Calculated properties

Within mBEEF, a Ru dopant on a Si site (Ru_{Si}) in B20 nickel monosilicide (substitution level 1/16) is found to have a density of states within about 0.4 eV of the Fermi level of 0.351 states/eV per atom. A neutral Ge-on-Pt antisite in PtGaGe in F-43m (24-atom cell) was studied in HSE06 hybrid DFT, where its density of states within about 0.4 eV of the Fermi level equals 0.262 states/eV per atom. Within HSE06 hybrid DFT, a La dopant on an Y site (La_{Y}) in Y2Zn2In in P4/mbm, tetragonal (substitution level 1/12) is found to have a density of states within about 0.4 eV of the Fermi level of 0.572 states/eV per atom. Sr2CaPd3Sb4 in P-4m2, tetragonal was studied in HSE06 hybrid DFT, where its density of states within about 0.4 eV of the Fermi level equals 0.362 states/eV per atom. Within r2SCAN meta-GGA, Ru5Co in P-3m1 is found to have a density of states within about 0.4 eV of the Fermi level of 0.858 states/eV per atom, a spin polarisation near the Fermi level of -8.03 % and a largest spin moment on one atom of 1.611 μB. A C dopant on a N site (C_{N}) (next to 3 Al and 1 Mo) in MoAlN2 in P3m1, trigonal (x_C = 25%) was studied in GGA-PBEsol, where its density of states within about 0.4 eV of the Fermi level equals 0.448 states/eV per atom. Within HSE06 hybrid DFT, a neutral Be vacancy (V_{Be}) (10-fold site) in Be12Mo in I4/mmm, tetragonal (52-atom supercell) is found to have a density of states within about 0.4 eV of the Fermi level of 0.126 states/eV per atom. A W dopant on a Sr site (W_{Sr}) in SrCa2YPt in P2/m, monoclinic (substitution level 1/6) was studied in r2SCAN meta-GGA, where its density of states within about 0.4 eV of the Fermi level equals 0.858 states/eV per atom. Within DFT-LDA, a S dopant on a C site (S_{C}) in B1 zirconium monocarbide (substitution level 1/16) is found to have a density of states within about 0.4 eV of the Fermi level of 0.206 states/eV per atom. Neutral C on the Ga site (C_{Ga}) in Ti2GaC in R-3m, rhombohedral (64-atom supercell) was studied in r2SCAN meta-GGA, where its density of states within about 0.4 eV of the Fermi level equals 0.381 states/eV per atom. A neutral Mn vacancy (V_{Mn}) in Sc2MnNi2 in C2/m, monoclinic (30-atom supercell) was studied in BEEF-vdW, where its density of states within about 0.4 eV of the Fermi level equals 0.952 states/eV per atom, its spin polarisation near the Fermi level equals -4.65 %, its net spin moment of the cell equals 3.171 μB and its largest spin moment on one atom equals 3.347 μB. Within GGA-PBEsol, B substituting for C in Zr4CN3 in P-1 (1 in 4) is found to have a density of states within about 0.4 eV of the Fermi level of 0.284 states/eV per atom.